We ran r2SCAN on a V_Co⁰ center (site 2 of 5) in Fe5Co5PtNi [Imm2] (24-site supercell) and found that its electronic density of states near the Fermi level (within about 0.4 eV) is 0.479 states/eV per atom, its spin polarisation near the Fermi level is -48.32 %, its cell spin magnetic moment is 48.36 μ_B and its largest single-site spin moment (m_max) is 3.271 μ_B.
When a ScRh3(311) slab [Pm-3m] (3.5 Å thick film) is calculated with HSE06 (remark: doubtful: it includes the strain energy of another functional's geometry), the surface energy per unit area is 2.34 J/m^2.
We ran r2SCAN on a Fe2PtNi(11-20) slab [R-3m] (7.8 Å thick film) and found that its surface energy per unit area is 1.99 J/m^2.
We ran GFN1-xTB (tight binding) on a Sn_i⁰ center in SnGe13 [P1] (28-site supercell) (remark: doubtful: a label or description may not fit the structure that was computed) and found that its electronic density of states near the Fermi level (within about 0.4 eV) is 0.162 states/eV per atom.
When indium tantalate (InTaO4) [I4_1md] is calculated with LDA, the theoretical widest gap in the density of states around E_F is 2.537 eV and the theoretical HOMO-LUMO energy gap ΔE_HL is 2.537 eV.
We ran HSE06 on a V_Zn⁰ center (next to 4 Hf and 4 Zn) in HfPdZn2 [F-43m] (32-site supercell) and found that its electronic density of states near the Fermi level (within about 0.4 eV) is 0.352 states/eV per atom.
We ran MACE-MPA-0 (machine-learned potential) on Ba2Al [P-62m] and found that its incompressibility is 18 GPa.
When a Ti_Mn center in manganese ditelluride (MnTe2) [P-3m1] (1 out of 9) is calculated with rVV10, the ΔE_sub is -1.18 eV.